According to optB88-vdW on rev-vdW-DF2 geometries, an ordered monolayer of the thiol C6H6S (R-SH → RS* + ½ H2, R = phenyl) on unmodified copper (100) (remark: not checked against measurements; without the metal adatoms that real thiolates bind; a small difference, which magnifies errors) has an energy change per molecule added on taking the packing density from 3.94 to 4.51 per nm² (negative if energy is released) of -1.7 eV and an energy change per molecule added on taking the packing density from 4.51 to 5.26 per nm² (negative if energy is released) of -1.4 eV.